DFT results

compound; system; theory; remark; ²⁵Mg isotropic hyperfine coupling constant [MHz]; axial component b of the ²⁵Mg hyperfine tensor (A∥ = A_iso + 2b) [MHz]
Mg1 O1; titanium–aluminum complex (Ti_Mg–Al_Mg), charge +1, spin 1, about C2v symmetry, nucleus: Mg with 6 O at 2.09 to 2.30 Å, 2.98 Å from the atom with the most spin, mean of 2 alike; DD-PBE0 on HSE06 geometries; the isotropic part lacks core polarization; 0.37; -0.20